compound  symmetry  case  theory  work function [eV]
(001) Pd₈AuSn₂ surface  C2/m  d_slab = 12.1 Å  HSE06  4.61
(001) PdBiSe surface  P2₁3  d_slab = 12.8 Å  MGGAC  4.72